Simulation summary

| Crystal | Symmetry | Functional | Remark | Formation enthalpy [eV per atom] | measured |
|---|---|---|---|---|---|
| C4H12CuN2O6 | C2/c | vdW-DF-cx | doubtful: it includes the strain energy of another functional's geometry | -0.64 | - |
| Sc2Rh4Zn2B | I4/mmm | LDA | doubtful: it includes the strain energy of another functional's geometry | -0.75 | - |
| CaHgAl4Ge2 | R-3m | PBEsol | - | -0.21 | - |
| HgMnCl6 | C2/m | r2SCAN+rVV10 | - | -0.97 | - |
| CsKNa2Cd4P4 | I4mm | N12 | - | -0.21 | - |
| SeO2 | P1 | RPA@r2SCAN | doubtful: it includes the strain energy of another functional's geometry | -0.70 | SeO2 (P42/mbc): formation enthalpy -230 kJ/mol (298 K) |
| SnTe3 | Cmcm | r2SCAN+rVV10 | - | -0.08 | - |
| Ta2VSiC4 | P3m1 | RPA@r2SCAN | - | 0.07 | - |